First-principles data

Calculations on Sn-O bond breaking by H₂PO₄⁻(aq) in SnO₂ modeled as a Sn(OH)₃-OSn(OH)₃ cluster (with 3 extra explicit water molecules and 1 M etchant, route where the new group first attaches to the metal) with LC-ωPBE-D3(BJ)/SMD//B3LYP-D4 (remark: this method missed its lab check; includes the metal's uptake of water; the metal may hold too few waters; forms with a further bridge, which can be much lower, were left out) yield a ΔG(separated reactants → reactant complex) at 25 °C of -53.7 kJ mol⁻¹, a Gibbs free energy change at 25 °C from the separated reactants to transition state 1 (Sn-O bond-forming step) of -47.5 kJ mol⁻¹, a ΔG(separated reactants → intermediate) at 25 °C, with the bond still intact and a new ligand other than water on the metal of -103.8 kJ mol⁻¹, a free energy of the second transition state (Sn–O bond breaking) relative to the isolated reactants at 25 °C of -60.3 kJ mol⁻¹ and a product-complex free energy at 25 °C, referenced to the free reactants of -71.5 kJ mol⁻¹. With LC-ωPBE-D3(BJ)/SMD//B3LYP-D4, we obtain for the aqueous cleavage of the Si-O bond of Si(OH)-O at a corner of the cube Si8O12, whose other corners bear H (a cluster model of SiO2) by OH⁻ (3 further explicit waters, etchant at 1 mol/L, associative path) (remark: this method missed its lab check) a ΔG(separated reactants → reactant complex) at 25 °C of -17.3 kJ mol⁻¹, a G(TS1) − G(separated reactants) for Si–O bond formation with H transfer at 25 °C of 54.3 kJ mol⁻¹, a Gibbs free energy change for forming the intermediate adduct from the separated reactants at 25 °C of 11.1 kJ mol⁻¹, a free energy of the second transition state (Si–O bond breaking) relative to the isolated reactants at 25 °C of 34.9 kJ mol⁻¹ and a product-complex free energy at 25 °C, referenced to the free reactants of -18.8 kJ mol⁻¹. Calculations on the Si-O bond-breaking step in the wet etch of Si(CH₃)(OH)₂-OSiH₃ (cluster model of an organosilicate low-k dielectric) by aqueous OH⁻ with N(CH₃)₄⁺ (with 3 extra water molecules treated explicitly, 1 mol L⁻¹ preassembled etchant, via an associative pathway) with r2SCAN-D4/SMD//B3LYP-D4 (remark: this method missed its lab check) yield a ΔG(separated reactants → reactant complex) at 25 °C of -21.6 kJ mol⁻¹, a Gibbs free energy change at 25 °C from the separated reactants to transition state 1 (Si-O bond-forming step) of 41.1 kJ mol⁻¹, a Gibbs free energy change for forming the intermediate adduct from the separated reactants at 25 °C of 28.1 kJ mol⁻¹, a free energy of the second transition state (Si–O bond breaking) relative to the isolated reactants at 25 °C of 32.5 kJ mol⁻¹ and a product-complex free energy at 25 °C, referenced to the free reactants of -32.4 kJ mol⁻¹. With ωB97M-V/SMD//B3LYP-D4, we obtain for the aqueous reaction of [PH(O)₂-F]⁻ with OH⁻ that breaks the P–F bond (extra explicit H2O: 3, etchant: 1 mol/L, pathway: direct, no adduct) (remark: this method missed its lab check; continuum solvation is poor at so high a charge) a ΔG(separated reactants → reactant complex) at 25 °C of 28.9 kJ mol⁻¹, a G(TS) − G(separated reactants) at 25 °C for forming P-O and breaking P-F of 81.5 kJ mol⁻¹ and a product-complex free energy at 25 °C, referenced to the free reactants of -39.6 kJ mol⁻¹.